Computed values

At the r²SCAN on HSE06 geometries level, the sulfur-strontium pair (S_O–Sr_Hf) in m-HfO₂ (charge -1, spin 1/2, on the O site with 3 Hf at a mean 2.08 Å, about C1 symmetry, nucleus: Sr with 6 O at 2.27 to 2.47 Å and 1 S at 2.92 Å, part of the defect, 2.92 Å from the atom with the most spin) (remark: this charge is never the stable one) shows a nuclear quadrupole coupling constant of ⁸⁷Sr of 67.5 MHz and a Voronoi spin population of the atom of 0.018 electrons. According to r²SCAN on HSE06 geometries, the aluminum-strontium pair (Al_La–Sr_La) in A-type La₂O₃ (charge 0, spin 1/2, about C1 symmetry, nucleus: Sr with 6 O at 2.39 to 2.81 Å, part of the defect, 5.46 Å from the atom with the most spin) (remark: a lower, rearranged state exists) has a nuclear quadrupole coupling constant of ⁸⁷Sr of 89.3 MHz and a Voronoi spin population of the atom of 0.000 electrons.